First-principles data

crystal, symmetry, case, functional, remark, result
zinc blende Al0.67Sc0.33N with B on 8.33% of the cation sites, -, "stress-free, one quasi-random Al28Sc16B4N48 cell", PBEsol, not checked against measurements, energy relative to the wurtzite-type (B4) structure 111.7 meV per formula unit
zircon-type HfSiO4, -, "substitutional nitrogen impurity at the oxygen site (N_{O}), defect charge -1, Cs point symmetry", PBEsol at r2SCAN's lattice, -, nitrogen–silicon bond distance in the defect center 1.651 angstrom
V3Zn2N, P4132, r2SCAN structure, PBEsol + Boltzmann transport with a constant relaxation time, the same calculation in r2SCAN missed its lab check on Hall coefficients for a constant mean free path, "295 K ordinary Hall coeff. (low field, − for electrons, + for holes) -13.6 ×10⁻¹⁰ m³/C"
Mn at the Σ5 (210)[001] symmetric tilt grain boundary in fcc Rh, -, "solute in place of Rh, solute density per area 6.19 nm⁻²", LDA + Landauer transport, the same calculation in r2SCAN missed its lab check on pure metals' clean boundaries; what a magnetic solute adds depends strongly on the functional; may not be converged, "RA_↑ 0.945 fΩ m²; specific resistance, ↓ spin channel only 1.16 fΩ m²"
SiH(NMe2)3 adsorbed on α-cristobalite SiO2(101) with 2.4 OSiMe3 and 2.4 OH per nm², -, "adsorbed without dissociation, 0.61/nm²", rev-vdW-DF2//r2SCAN+rVV10, "not checked against measurements; distant slab atoms move, so it may depend on the cell's size; one of several forms of this termination", ΔE_ads (negative means binding) -0.61 eV
Al8Mo3, C2/m, "interstitial Mo, having pushed one Al off its site, cell with β = 101°", r2SCAN + dilute-defect thermodynamics, not checked against measurements, effective defect formation energy in the stoichiometric compound at low temperature 5.75 eV
hydroxylated α-Al2O3(0001) (15.3 bridging OH per nm²) with adsorbed InI3, -, "adsorbed without dissociation, 0.73/nm²", rev-vdW-DF2//r2SCAN+rVV10, "not checked against measurements; counts from the monomer, though the vapour can be largely dimers", ΔE_ads (negative means binding) -2.06 eV
atomic nitrogen overlayer on the Ni/Si-terminated (010) surface of NiSi (b < a < c setting), -, 1.16 nm² surface supercell, optB88-vdW//rev-vdW-DF2, not checked against measurements; the surface itself rearranges; lies above a mixture of thinner and denser layers in rev-vdW-DF2, "average formation energy per adsorbate at a coverage of 14.7 nm⁻², relative to gas-phase N2 -0.36 eV"